{"formula": "clean (010)-oriented NiSi surface (Pnma convention, b shorter than a and c)", "case": "surface Ni atom (bonded to 4 Si, and to N of the adsorbate; level with the adsorbate-free surface's top heavy atom) beside adsorbed atomic N, θ = 0.89 nm⁻²", "xc": "RPBE ΔSCF on r²SCAN+rVV10 geometries", "remark": "its lab check passed, but had no case like this; the thin slab distorts; the surface is metastable, as it has a lower form; its calibration, in a metal, may not carry over", "binding energy Eb of the nickel 2p3/2 level with respect to the Fermi energy after calibration to one experimental line [eV]": 852.71}
{"formula": "pristine NiAl(110)", "case": "surface Ni atom (bonded to 6 Al and 4 Ni, and to Al of the adsorbate; 0.2 Å below the adsorbate-free surface's top heavy atom) beside intact adsorbed AlMeCl2, θ = 1.08 nm⁻²", "xc": "PBEsol ΔSCF on r²SCAN+rVV10 geometries", "remark": "its lab check passed, but had no case like this", "binding energy Eb of the nickel 2p3/2 level with respect to the Fermi energy after calibration to one experimental line [eV]": 853.12, "ΔBE(Ni 2p3/2) vs. the substrate peak [eV]": 0.25}